When an O atom (bonded to 2 In and 1 Ga at 1.83 to 2.14 Å) in InGaZnO4 (amorphous, low density, 5.24 g/cm³) (sample 4, generated by quenching, no defect introduced) is calculated with r2SCAN with semicore states (remark: such values missed their lab check; a learned potential made the glass), the ¹⁷O C_Q is 5.31 MHz.